Computed values

Calculations on Sc$_6$Zr$_2$CN$_6$ [No. 225] with r2SCAN meta-GGA yield a crystal density of 4.83 g/cm³, an energy above the convex hull of competing phases of 64 meV per atom, a cohesive energy E$_c$ of 6.62 eV/atom and an electronic density of states at the Fermi level N(E$_F$) of 0.19 per eV per atom.

With r2SCAN meta-GGA, we obtain for GeSi6Se12S2 [I-4] a crystal density of 2.24 g/cm³, an energy above the convex hull of competing phases of 35 meV per atom and a cohesive energy E$_c$ of 3.74 eV/atom.

With r2SCAN meta-GGA, we obtain for polonium(IV) oxide [No. 225] a crystal density of 9.85 g/cm³, an energy above the convex hull of competing phases of 71 meV per atom and a cohesive energy E$_c$ of 3.60 eV/atom. In experiments on PoO2 (Fm-3m), the density is 8.96 g/cm³.

With r2SCAN meta-GGA, we obtain for Dy$_2$Ir$_3$Al [No. 166] a crystal density of 14.53 g/cm³, an energy above the convex hull of competing phases of -29 meV per atom and an electronic density of states at the Fermi level N(E$_F$) of 0.45 per eV per atom.

Calculations on Mg4NiO5 [R-3m] with r2SCAN+U yield a crystal density of 4.22 g/cm³ and an energy above the convex hull of competing phases of 10 meV per atom.

With r2SCAN meta-GGA, we obtain for Li2CuSi2 [I41/amd] a crystal density of 3.14 g/cm³, an energy above the convex hull of competing phases of 255 meV per atom, a cohesive energy E$_c$ of 3.25 eV/atom and an electronic density of states at the Fermi level N(E$_F$) of 0.27 per eV per atom.

With r2SCAN meta-GGA, we obtain for HfMo$_2$ [No. 227] a crystal density of 11.42 g/cm³, an energy above the convex hull of competing phases of -112 meV per atom and an electronic density of states at the Fermi level N(E$_F$) of 0.48 per eV per atom. When HfMo2 (phase not stated) is measured, the density is 11.5 g/cm³ (approximate).

With r2SCAN+rVV10, we obtain for CaMg(O$_2$)$_2$ [No. 148] a crystal density of 3.19 g/cm³, an energy above the convex hull of competing phases of 143 meV per atom and a cohesive energy E$_c$ of 4.56 eV/atom.

Calculations on KI [P63/mmc] with r2SCAN meta-GGA yield a crystal density of 3.08 g/cm³, an energy above the convex hull of competing phases of 21 meV per atom and a cohesive energy E$_c$ of 2.74 eV/atom. Experimentally, KI (Fm-3m) has a cohesive energy of 2.73 eV per atom (heats of formation). Experimentally, KI (cubic, Fm-3m) has a density of 3.13 g/cm³ (specific gravity).

Calculations on SrZrTe$_2$ [No. 194] with r2SCAN+rVV10 yield a crystal density of 6.11 g/cm³, an energy above the convex hull of competing phases of 240 meV per atom, a cohesive energy E$_c$ of 4.55 eV/atom and an electronic density of states at the Fermi level N(E$_F$) of 0.23 per eV per atom.

With r2SCAN meta-GGA, we obtain for hR24-tungsten triboride a crystal density of 9.83 g/cm³, an energy above the convex hull of competing phases of -24 meV per atom, a cohesive energy E$_c$ of 6.93 eV/atom and an electronic density of states at the Fermi level N(E$_F$) of 0.09 per eV per atom.

With r2SCAN+rVV10, we obtain for zirconium(II) fluoride [No. 194] a crystal density of 5.25 g/cm³, an energy above the convex hull of competing phases of 243 meV per atom and a cohesive energy E$_c$ of 5.75 eV/atom.

With r2SCAN meta-GGA, we obtain for LaCd$_9$Zn$_2$ [No. 141] a crystal density of 8.34 g/cm³, an energy above the convex hull of competing phases of 47 meV per atom, a cohesive energy E$_c$ of 1.55 eV/atom and an electronic density of states at the Fermi level N(E$_F$) of 0.31 per eV per atom.

With r2SCAN+U, we obtain for silver cobaltite [No. 166] a crystal density of 7.99 g/cm³ and an energy above the convex hull of competing phases of 110 meV per atom.

Calculations on FeAu2RhO4 [R-3m] with r2SCAN+U yield a crystal density of 10.15 g/cm³ and an energy above the convex hull of competing phases of 40 meV per atom.

With r2SCAN+rVV10, we obtain for Pt$_2$InBi [No. 187] a crystal density of 13.95 g/cm³, an energy above the convex hull of competing phases of 14 meV per atom, a cohesive energy E$_c$ of 4.80 eV/atom and an electronic density of states at the Fermi level N(E$_F$) of 0.42 per eV per atom.